{"formula": "GaN (gallium nitride)", "case": "O-Sc pair (ON–ScGa)", "xc": "HSE", "net spin moment at charge +1 [μ_B]": 0}
{"formula": "o-hafnium oxide", "sg": "Pca2_1", "case": "Mg-Ta pair (MgHf–TaHf)", "xc": "HSE", "remark": "the host may rearrange around Mg_Hf–Ta_Hf(+2); a lower state of Mg_Hf–Ta_Hf(+2) may be missing", "net spin moment at charge +2 [μ_B]": 1}
{"formula": "AlN (aluminum nitride)", "case": "C-Mg pair (CN–MgAl)", "xc": "HSE", "net spin moment at charge -1 [μ_B]": 1, "net spin moment at charge -2 [μ_B]": 0}
{"formula": "α-quartz germanium dioxide", "sg": "P3_121", "case": "N-Y pair (NO–YGe)", "xc": "HSE", "remark": "N_O–Y_Ge can rearrange into a lower defect; the host may rearrange around N_O–Y_Ge(+2)", "net spin moment at charge +2 [μ_B]": 0}
{"formula": "ZrSiO4", "sg": "I41/amd", "case": "Si vacancy", "xc": "HSE", "remark": "the host may rearrange around v_Si(-1); v_Si can rearrange into a lower defect", "net spin moment at charge -1 [μ_B]": 1}
{"formula": "rhombohedral LaAlO3", "sg": "R-3c", "case": "Si on Al's site next to a vacancy of Al", "xc": "HSE", "remark": "the host may rearrange around Si_Al–v_Al(+2)", "net spin moment at charge +2 [μ_B]": 2}
{"formula": "zinc-blende SiGe", "case": "C-vacancy pair (CSi–VSi), an ordered alloy", "xc": "HSE", "remark": "C_Si–v_Si(-2) can rearrange into a lower defect; C_Si–v_Si can rearrange into a lower defect; another spin is within 0.1 eV", "net spin moment at charge -2 [μ_B]": 0}
{"formula": "InGaZnO4", "sg": "P2/m", "case": "Sn on Ga's site next to a vacancy of Ga, an ordered alloy", "xc": "HSE", "remark": "the host may rearrange around Sn_Ga–v_Ga(+1)", "net spin moment at charge +1 [μ_B]": 1}
{"formula": "monoclinic HfZrO4 (HZO)", "sg": "Pc", "case": "Al-Mg pair (AlZr–MgHf), an ordered alloy", "xc": "HSE", "remark": "the host may rearrange around Al_Zr–Mg_Hf(-1); Al_Zr–Mg_Hf can rearrange into a lower defect", "net spin moment at charge -1 [μ_B]": 0}
{"formula": "CdTe (cadmium telluride)", "case": "Ag-P pair (AgCd–PTe)", "xc": "HSE", "net spin moment at charge +2 [μ_B]": 0, "net spin moment at charge -1 [μ_B]": 1, "net spin moment at charge -2 [μ_B]": 0}
{"formula": "ZnO (zinc oxide)", "case": "N-Na pair (NO–NaZn)", "xc": "HSE", "net spin moment at charge +2 [μ_B]": 2, "net spin moment at charge -1 [μ_B]": 1}
{"formula": "2H-molybdenum disulfide", "sg": "P6_3/mmc", "case": "molybdenum divacancy (VMo–VMo)", "xc": "HSE", "remark": "v_Mo–v_Mo(-1) can rearrange into a lower defect; v_Mo–v_Mo can rearrange into a lower defect; the host may rearrange around v_Mo–v_Mo(-1)", "net spin moment at charge -1 [μ_B]": 1}
{"formula": "corundum (alumina)", "case": "F-O pair (F_{O}–O_{i})", "xc": "HSE", "remark": "the host may rearrange around F_O–O_i(+2)", "net spin moment at charge +2 [μ_B]": 1}
{"formula": "Si (silicon)", "case": "Sb-O pair (Sb_{Si}–O_{i})", "xc": "HSE", "net spin moment at charge +1 [μ_B]": 0}
{"formula": "alpha-quartz silica", "sg": "P3_221", "case": "N-Cu pair (N_{O}–Cu_{i})", "xc": "HSE", "net spin moment at charge +2 [μ_B]": 2, "net spin moment at charge +1 [μ_B]": 1, "net spin moment at charge 0 [μ_B]": 0}
{"formula": "monoclinic zirconia", "case": "C-Hf pair (CO–HfZr)", "xc": "HSE", "remark": "C_O–Hf_Zr(+6) may not be converged", "net spin moment at charge +6 [μ_B]": 0}